| Compound | System | Method | Remark | Result |
|---|---|---|---|---|
| amorphous InGaZnO4 (cooled at 270 K/ps) | O atom (bonded to 1 In, 1 Ga and 1 Zn at 2.01 to 2.12 Å), defect-free, quenched sample 3 | HSE06 on r2SCAN geometries | such values missed their lab check; a learned potential made the glass | C_Q (e²qQ/h) of ¹⁷O 3.28 MHz |
| amorphous In-Ga-Zn oxide (In:Ga:Zn = 5:1:6) | O atom (bonded to 1 In, 1 Ga and 2 Zn; 3.18 Å from the defect) at interstitial H (charge -1; as H on metal; nearest metals Zn at 1.7 Å, Zn at 1.7 Å, Zn at 1.8 Å, In at 2.9 Å and Zn at 3.3 Å) | r²SCAN | such values missed their lab check; a learned potential made the glass; usually not the lowest form at this charge; includes a lasting rearrangement of the glass | C_Q (e²qQ/h) of ¹⁷O -1.94 MHz; asymmetry parameter of the nuclear quadrupole interaction 0.51 |
| a-InGaZnO (In:Ga:Zn = 2:1:2) | O atom (bonded to 2 In and 2 Zn; 3.92 Å from the defect) at interstitial H (charge +1; as a hydroxyl; nearest metals Zn at 2.4 Å, In at 2.5 Å, Ga at 2.5 Å, Ga at 2.5 Å and Zn at 2.6 Å) | r²SCAN | such values missed their lab check; a learned potential made the glass | C_Q (e²qQ/h) of ¹⁷O -1.59 MHz; asymmetry parameter of the nuclear quadrupole interaction 0.83 |
| amorphous In-Zn oxide (In:Zn = 1:3) | O atom (bonded to 1 In and 3 Zn; 2.66 Å from the defect) at interstitial H (charge +1; as a hydroxyl; nearest metals Zn at 2.3 Å, Zn at 2.4 Å, Zn at 2.5 Å, Zn at 2.6 Å and Zn at 2.7 Å) | LAK on r2SCAN geometries | such values missed their lab check; a learned potential made the glass | C_Q (e²qQ/h) of ¹⁷O -1.25 MHz |
| a-InGaZnO (In:Ga:Zn = 10:1:1) | O atom (bonded to 3 In; 3.46 Å from the defect) at an O vacancy (charge 0; the missing O was bonded to 4 In; nearest metals In at 1.9 Å, In at 2.1 Å, In at 2.3 Å, In at 2.3 Å and In at 3.4 Å) | HSE06 on r2SCAN geometries | such values missed their lab check; a learned potential made the glass | C_Q (e²qQ/h) of ¹⁷O 4.76 MHz |
| amorphous indium-gallium oxide (3:1 In:Ga) | O atom (bonded to 3 In and 1 Ga at 1.83 to 2.38 Å), defect-free, melt-quenched sample 2 | r2SCAN with semicore states | such values missed their lab check; a learned potential made the glass | C_Q (e²qQ/h) of ¹⁷O -2.56 MHz |
| amorphous gallium-zinc oxide (1:2 Ga:Zn) | O atom (bonded to 1 Ga and 3 Zn; 2.85 Å from the defect) (the lower in coupling of 2 such) at an O vacancy holding two H (charge +2; as one H on metal and a hydroxyl; the missing O was bonded to 2 Ga and 1 Zn; nearest metals Ga at 1.8 Å, Ga at 1.9 Å, Zn at 2.3 Å, Zn at 2.7 Å and Zn at 3.6 Å) | LAK on r2SCAN geometries | such values missed their lab check; a learned potential made the glass | C_Q (e²qQ/h) of ¹⁷O -2.53 MHz |
| amorphous indium-gallium oxide (1:5 In:Ga) | O atom (bonded to 1 In and 2 Ga; 3.33 Å from the defect) at an O vacancy (charge 0; the missing O was bonded to 1 In and 2 Ga; nearest metals In at 1.5 Å, Ga at 1.8 Å, Ga at 2.5 Å, Ga at 3.4 Å and Ga at 3.7 Å) | r²SCAN | such values missed their lab check; a learned potential made the glass | C_Q (e²qQ/h) of ¹⁷O 5.35 MHz; asymmetry parameter of the nuclear quadrupole interaction 0.10 |
| amorphous In-Ga-Zn oxide (In:Ga:Zn = 2:2:1) | O atom (bonded to 2 Ga and 1 Zn at 1.87 to 1.95 Å), defect-free, quenched sample 7 | r²SCAN | such values missed their lab check; a learned potential made the glass | C_Q (e²qQ/h) of ¹⁷O 3.67 MHz; asymmetry parameter of the nuclear quadrupole interaction 0.54 |
| a-InGaZnO (In:Ga:Zn = 3:1:1) | O atom (neighbours Zn at 1.96 Å (which has 4 O), Zn at 1.98 Å (5 O), Zn at 2.11 Å (4 O), In at 2.14 Å (5 O); 2.5 Å from the defect) at interstitial H (charge -1; as H on metal; nearest metals Ga at 1.7 Å, In at 1.8 Å, Zn at 2.7 Å, In at 3.2 Å and In at 3.3 Å) | LAK on r2SCAN geometries | such values missed their lab check; a learned potential made the glass; usually not the lowest form at this charge | C_Q (e²qQ/h) of ¹⁷O -3.17 MHz; asymmetry parameter of the nuclear quadrupole interaction 0.23 |
| amorphous In-Ga-Zn oxide (In:Ga:Zn = 1:1:4) | O atom (bonded to 1 In, 1 Ga and 2 Zn; 3.44 Å from the defect) at an O vacancy (charge +2; the missing O was bonded to 2 Ga and 1 Zn; nearest metals Zn at 2.6 Å, Ga at 3.0 Å, Zn at 3.1 Å, Ga at 3.1 Å and In at 3.1 Å) | LAK on r2SCAN geometries | such values missed their lab check; a learned potential made the glass; includes a lasting rearrangement of the glass | C_Q (e²qQ/h) of ¹⁷O 3.48 MHz |
| amorphous In-Ga-Zn oxide (In:Ga:Zn = 2:3:1) | O atom (bonded to 1 In, 1 Ga and 1 Zn; 3.07 Å from the defect) at interstitial H (charge -1; as H on metal; nearest metals Zn at 1.6 Å, Ga at 2.6 Å, Ga at 2.7 Å, Ga at 3.1 Å and Ga at 3.1 Å) | HSE06 on r2SCAN geometries | such values missed their lab check; a learned potential made the glass; usually not the lowest form at this charge | C_Q (e²qQ/h) of ¹⁷O -5.26 MHz |